DFT results

r²SCAN on r²SCAN+rVV10 geometries gives a surface Si atom (bonded to 3 Si, and to In of the adsorbate; 0.3 Å below the adsorbate-free surface's top heavy atom; one of 2 alike) beside reacted InMe3 (split into CH3In (on Si) and 2 × CH3 (on Si)) on p(2×2) asymmetric-dimer reconstruction of clean Si(100) (adsorption density 0.85 nm⁻²) (remark: other products may be lower) a Q_Bader of Si (ground state) of -0.19 e and a Q_Bader of Si (final state, incl. core-hole charge) of -1.27 e.
r²SCAN gives an As dopant on a Si site neighboring a H interstitial defect in quartz (silicon(IV) oxide) (P3_221, trigonal) (q = 0) a net atomic charge from Bader analysis for one Si atom 3.3 Å from the center of the defect of 3.22 e, a net atomic charge from Bader analysis for one O atom 3.4 Å from the center of the defect of -1.61 e, a net atomic charge from Bader analysis for one O atom 3.5 Å from the center of the defect of -1.61 e, a net atomic charge from Bader analysis for one O atom 3.7 Å from the center of the defect of -1.62 e, a net atomic charge from Bader analysis for one O atom 3.8 Å from the center of the defect of -1.62 e and a net atomic charge from Bader analysis for one O atom 4.2 Å from the center of the defect of -1.62 e.